Calculated properties

We ran DFT (r2SCAN) on a Cu dopant on a Si site in 4H-silicon carbide (at the h site of Si, total magnetic moment 2 μ_B for q = +1 and 3 μ_B for q = 0) (remark: the spin is unsure; one charge would lose its carrier to a band; such barriers missed their lab check, and real ones can be far lower) and found that its classical barrier to hole trapping by the defect in charge state 0, from configuration-coordinate curves is 0.04 eV and its Eb (Marcus), hole capture, q = 0 is 0.04 eV.
We ran PBEsol ΔSCF on HSE06 geometries on an O atom (bonded to 1 Zn at 1.93 Å, 1 In at 2.08 Å and 1 Hf at 2.13 Å; 1.5 Å into the amorphous InGaZnO4 from the interface) in a stack of amorphous InGaZnO4 with an amorphous HfO2 overlayer (remark: atoms' shifts narrowly missed their lab check; one small model of the interface) and found that its O 1s core-level shift with respect to the mean binding energy in the a-InGaZnO4 interior is -0.85 eV, its O 1s XPS shift (initial-state part, referenced to the average peak position inside the amorphous InGaZnO4 film) is -0.78 eV and its O 1s final-state shift vs. the mean BE inside the a-InGaZnO4 layer is -0.07 eV.
We ran PBE0-D3(BJ) on gaseous Cd(OtBu)2 and found that its Cd-O internuclear separation (center-ligand) is 1.966 angstrom, its q_IAO of the central Cd is 1.36 e and its q_Bader(Cd), central atom is 1.16 e.
We ran r²SCAN+rVV10 on a short-circuited IrAl/BaTiO3/IrAl (001) heterostructure with Ir-terminated IrAl and with BaTiO3 in the tetragonal P4mm phase (16 cation planes thick, ending in TiO2 below and BaO above, CsCl-type IrAl strained to fit the film, abrupt single-domain model, polarized away from the top interface) (remark: not checked against measurements; the electrode is strained by up to 6.2%) and found that its strain normal to the interface at the film's mid-thickness, taking bulk with the same in-plane lattice as zero is -0.1 %.